{"formula": "isolated slab with 6 metal-atom layers built from bulk ferroelectric Pca21 ZrO2 in the (111) orientation", "case": "polar axis c, with 1 × (OH⁻ added on the positive face and H⁺ added on the negative face), doped with 2 Y for Zr and 1 O vacancy per 46 Å² cell, dopants in the outermost cation layer at the polarization's positive face", "xc": "r2SCAN+rVV10", "remark": "not checked against measurements; includes a lasting rearrangement of the host", "solution energy relative to bixbyite Y2O3 and monoclinic ZrO2 [eV per Y]": -0.794}
{"formula": "a free-standing (001) film of 6 cation layers cut from antipolar orthorhombic (Pbca) Hf0.5Zr0.5O2", "case": "indexed on a 10.0 × 5.2 × 5.1 Å cell, Hf and Zr in alternate planes, bare, doped with 2 Y for Hf and 1 O vacancy per 53 Å² cell, dopants in the outermost cation layer", "xc": "PBEsol on r2SCAN+rVV10 geometries", "remark": "not checked against measurements; includes a lasting rearrangement of the host", "solution energy relative to bixbyite Y2O3 and monoclinic HfO2 [eV per Y]": -0.332, "vacuum-level step change ΔΔE_vac (doped minus undoped, dopant side minus opposite side) [eV]": -0.10}
{"formula": "t-HfO2 (101) slab in vacuum (P42/nmc, 6 cation layers)", "case": "indexed on a 3.6 × 3.6 × 5.2 Å cell, with 2 H2O taken up on each face, doped with 2 Y for Hf and 1 O vacancy per 45 Å² cell, dopants in the middle layers", "xc": "PBEsol on r2SCAN+rVV10 geometries", "remark": "not checked against measurements; the doped film is only metastable", "solution energy relative to bixbyite Y2O3 and monoclinic HfO2 [eV per Y]": -0.398}